{"formula": "Be2Pb2SbP3", "sg": "C2", "xc": "r2SCAN meta-GGA", "density [g/cm³]": 5.89, "energy above competing phases [meV/atom]": 225, "cohesive energy [eV/atom]": 3.27, "states at Fermi level [per eV per atom]": 0.04}
{"formula": "rocksalt thulium monophosphide", "xc": "r2SCAN meta-GGA", "density [g/cm³]": 7.66, "energy above competing phases [meV/atom]": -282, "states at Fermi level [per eV per atom]": 0.08, "lab value": "density = 7.669 g/cm³ (X-ray)"}
{"formula": "BeLiP", "sg": "P4/nmm, tetragonal", "xc": "r2SCAN meta-GGA", "density [g/cm³]": 1.99, "energy above competing phases [meV/atom]": -127, "cohesive energy [eV/atom]": 3.59, "lab value": "density = 1.98 g/cm³ (anti-PbFCl type)"}
{"formula": "Zn2SeS", "sg": "P-4m2", "xc": "r2SCAN+D4", "density [g/cm³]": 4.81, "energy above competing phases [meV/atom]": 10}
{"formula": "VMn8Ca8Si7O32", "sg": "Cm, monoclinic", "xc": "HSE06 hybrid DFT", "density [g/cm³]": 3.49, "energy above competing phases [meV/atom]": 6}
{"formula": "AgScO2", "sg": "R-3m", "xc": "r2SCAN meta-GGA", "density [g/cm³]": 6.12, "cohesive energy [eV/atom]": 5.53}
{"formula": "B2 nickel monosilicide", "sg": "Pm-3m, cubic", "xc": "r2SCAN meta-GGA", "density [g/cm³]": 6.57, "energy above competing phases [meV/atom]": 240, "cohesive energy [eV/atom]": 4.88, "states at Fermi level [per eV per atom]": 0.21, "lab value": "NiSi (orthorhombic, Pnma): density = 5.92 g/cm³ (theoretical density)"}
{"formula": "Sn5Te6", "sg": "C2/m, monoclinic", "xc": "r2SCAN meta-GGA", "density [g/cm³]": 6.22, "energy above competing phases [meV/atom]": 11, "cohesive energy [eV/atom]": 2.95, "states at Fermi level [per eV per atom]": 0.45}